DFT results

At the perturbation theory (r2SCAN) level, BaThTe<sub>3</sub> (Pnma) (temperature: 900, bands: hse06, carriers: holes, doping: 19) shows an electronic contribution to the dielectric constant as entered in AMSET of 7.5.
According to perturbation theory (r2SCAN), In<sub>4</sub>S<sub>3</sub> (C2/m) (temperature: 600, bands: hse06, carriers: holes, doping: 19) has an electronic contribution to the dielectric constant as entered in AMSET of 9.3.
At the perturbation theory (r2SCAN) level, ordered SiTe<sub>0.5</sub>S<sub>0.5</sub> (P1) (temperature: 900, bands: hse06, carriers: holes, doping: 19) shows an electronic contribution to the dielectric constant as entered in AMSET of 8.4.
According to perturbation theory (r2SCAN), LiAuGa2Te4 (I-4) has an electronic contribution to the dielectric constant as entered in AMSET of 9.6.